Simulation summary

- Y3Ni4Si4 (Immm, orthorhombic): r²SCAN magnetic moment per atom 0.00 μB per atom
- NdPt3Cd2In3 (Amm2): r²SCAN (remark: 4f moments left out) magnetic moment per atom 0.00 μB per atom
- Ca2(CN2)Cl2 (C2/m, monoclinic): r²SCAN magnetic moment per atom 0.00 μB per atom
- TlTaSe2 (P-6m2): r2SCAN+rVV10 magnetic moment per atom 0.00 μB per atom
- Co2PdNb4Se12 (C2/m, monoclinic): r2SCAN+rVV10 magnetic moment per atom 0.00 μB per atom
- TiV2Co3B3 (Amm2, orthorhombic): r²SCAN magnetic moment per atom 0.45 μB per atom
- RbLiHgCl4 (I-4, tetragonal): r2SCAN+rVV10 magnetic moment per atom 0.00 μB per atom
- Sr2C6(CO3)F2 (Amm2, orthorhombic): r2SCAN+rVV10 magnetic moment per atom 0.00 μB per atom
- K2HgSnSe4 (I-42m, tetragonal): r2SCAN+rVV10 magnetic moment per atom 0.00 μB per atom
- N2S5O6 (P1): r2SCAN+D4 magnetic moment per atom 0.00 μB per atom
- CuSbS2 (Pnma, orthorhombic): HSEsol magnetic moment per atom 0.00 μB per atom
- Ac4BiO4Br (P4/mmm, tetragonal): r2SCANh magnetic moment per atom 0.00 μB per atom
- CoCl2 (Pbcn, orthorhombic): PBE magnetic moment per atom 0.00 μB per atom
- Bi2CuFeO6 (R3, rhombohedral): r2SCAN+U magnetic moment per atom 0.30 μB per atom
- Nb7C8 (Fm-3m, cubic): r²SCAN magnetic moment per atom 0.00 μB per atom
- NaZnP (P-62m, hexagonal): LAK magnetic moment per atom 0.00 μB per atom
- MnN2 (C222, orthorhombic): r²SCAN magnetic moment per atom 0.00 μB per atom
- Cs2NiO3 (C2/m, monoclinic): r²SCAN magnetic moment per atom 0.00 μB per atom
- CaPa2As4 (I-42d, tetragonal): r²SCAN magnetic moment per atom 0.00 μB per atom
- SrOsOF4 (C2/c): r²SCAN magnetic moment per atom 0.00 μB per atom
- La3Ni2Si2B12 (I4/mmm, tetragonal): r²SCAN magnetic moment per atom 0.00 μB per atom
- MnO (P21/c, monoclinic): r2SCAN+U magnetic moment per atom 0.00 μB per atom
- Ho3IO8 (R-3m): PBE (remark: 4f moments left out) magnetic moment per atom 0.00 μB per atom
- CoP (Pnma, orthorhombic): PBE magnetic moment per atom 0.00 μB per atom